Calculated properties

## rhombohedral Ir1 V3 Zr2 in R-3m, Ta_V, sublattice concentration 1/12
LDA results
average DOS within approximately ±0.4 eV of the Fermi level: 0.908 states/eV per atom

## tetragonal Ag1 Au1 Cl6 Cs2 in I4/mmm, Te_Cl (next to 1 Ag), sublattice concentration 1/24
r2SCAN results
a-axis length: 7.364 angstrom
length of lattice vector c: 11.28 angstrom
mean nearest-neighbor distance dNN of the dopant site: 2.576 angstrom
change in cell volume per atom: 2.109 %

## Y3AgGa12 in P4/mmm
SCAN+rVV10 results
average DOS within approximately ±0.4 eV of the Fermi level: 0.319 states/eV per atom

## Sc2Ir3Rh3B4 in P2/m, Fe substituting for Rh (site 1 of 3), 1 in 6
HSE06 results
average DOS within approximately ±0.4 eV of the Fermi level: 0.198 states/eV per atom
near-EF spin polarization: -0.05 %
total spin moment ms of the cell: 1.355 μ_B
maximum local spin moment: 2.037 μ_B

## rhombohedral Ag1 Cu1 in R-3m, (11-20) surface, 6.9 Å thick layer
rMS-RPBEl results
remark: doubtful
average DOS within approximately ±0.2 eV of the Fermi level: 0.285 states/eV per atom

## 211 MAX phase Nb2AlC, Sb_Nb, sublattice concentration 1/16
PET-OMat-S (machine-learned potential) results
substitution energy: 4.34 eV

## hexagonal Ca2 Ga3 Ru1 in P6_3/mmc, (10-10) surface, 4.7 Å thick layer
r2SCAN results
mean nearest-neighbour (NN) spacing: 2.728 angstrom
slab thickness between the outermost nuclei: 3.325 angstrom
smallest interatomic separation: 2.558 angstrom

## tetragonal B2 Ca1 H8 in P4_2/m, Y_Ca, sublattice concentration 1/4
PBEsol results
substitution energy: 1.38 eV

## monoclinic Ba1 Si2 in C2/m, (010) surface, 8.3 Å thick layer
r2SCAN results
surface energy σ: 0.61 J/m^2

## orthorhombic ordered Mg0.5Hg0.5Te in Pmn2_1
mBEEF results
E_form: -0.64 eV per atom

## monoclinic Be1 Ru4 Sn7 in Cm, middle dopant pair
TM results
remark: doubtful: it includes the strain energy of another functional's geometry
energy change ΔE on forming the pair from isolated defects: -0.269 eV

## NaNbO3 in R3c, Hg substituting for Na, 1 in 8
TPSSh results
theoretical widest DOS gap near the Fermi level EF: 2.344 eV
theoretical occupied-unoccupied gap: 0.926 eV
total spin moment ms of the cell: 1 μ_B
maximum local spin moment: 0.463 μ_B
experimental value: undoped NaNbO3 (Pbcm): band gap = 3.4 eV (photoconductivity)

## W2V2S7Se in P1, Ta substituting for V (site 1 of 2), 1 in 4
LDA results
average DOS within approximately ±0.4 eV of the Fermi level: 0.402 states/eV per atom
near-EF spin polarization: -6.17 %
total spin moment ms of the cell: 1.978 μ_B
maximum local spin moment: 0.526 μ_B

## monoclinic Ag1 O8 W2 Y1 in C2/m, neutral Ag_W (4-fold site), 24-atom supercell, elemental reference states
HSE06 results
remark: doubtful: it includes the strain energy of another functional's geometry
ΔEf: 13.94 eV

## monoclinic Ag4 Ga5 Zn2 in C2/m, (001) surface, 12.6 Å thick layer
LDA results
work function Φ: 4.68 eV

## tetragonal La5 Ru1 Te4 in I4/m, (001) surface, 9.6 Å thick layer
vdW-DF3-opt2 results
remark: doubtful: it includes the strain energy of another functional's geometry
surface energy σ: 0.58 J/m^2

## orthorhombic ordered Cs0.5K0.5C in Pnma, (010) surface, 5.9 Å thick layer
HSE06 results
valence band maximum below the vacuum level: 3.66 eV

## In3GaAl2P6 in Cm, neutral P vacancy (site 5 of 6), 36-atom cell, from the pure elements
PET-OMat-S (machine-learned potential) results
ΔEf: 2.29 eV

## orthorhombic Cd2 Ge4 Mn3 Re3 in Cmmm
HISS results
volume per atom: 18.0 Å³/atom

## monoclinic Br4 Ca1 Sn1 in C2/m, neutral V_Ca, 36-atom supercell, elemental reference states
rVV10 results
ΔEf: 6.65 eV

## La3In3Ga in P-1, neutral N interstitial, 28-atom cell
r2SCAN results
average DOS within approximately ±0.4 eV of the Fermi level: 0.711 states/eV per atom

## tetragonal Cu2 O2 Sr1 in I4_1/amd
HSE06+BSE results
Eb^exc of the direct-exciton ground state: 0.326 eV
index of refraction n at a wavelength of 589 nm accounting for electron-hole attraction: 2.501

## cubic O4 Sc2 Sr1 in Fd-3m, Sn_Sc, sublattice concentration 1/8
HSE06 results
theoretical widest DOS gap near the Fermi level EF: 3.499 eV
theoretical occupied-unoccupied gap: 0.000 eV

## orthorhombic Al3 Ni1 Ti1 in Cmcm
PBEsol+DMFT results
max. long-lived d moment (PM state): 0.311 μ_B
largest unscreened (instantaneous) d-shell local moment: 1.698 μ_B
quasiparticle mass enhancement 1/Z: 1.257